Calculated properties

* HgZr2I4 (space group C2/m): r2SCAN+rVV10 average Bader charge of Hg -0.01 e, average Bader charge of Zr 1.25 e, average Bader charge of I -0.62 e
* trigonal CsCu<sub>3</sub>S<sub>2</sub> (space group No. 164): r2SCAN+rVV10 average Bader charge of Cs 0.82 e, average Bader charge of Cu 0.31 e, average Bader charge of S -0.87 e
* hexagonal Ba<sub>2</sub>Rh (space group No. 186): r2SCAN+rVV10 average Bader charge of Ba 0.85 e, average Bader charge of Rh -1.70 e
* orthorhombic ZnPt<sub>2</sub>RhO<sub>6</sub> (space group No. 65): DFT-r2SCAN average Bader charge of Zn 1.36 e, average Bader charge of Pt 1.60 e, average Bader charge of Rh 1.06 e, average Bader charge of O -0.94 e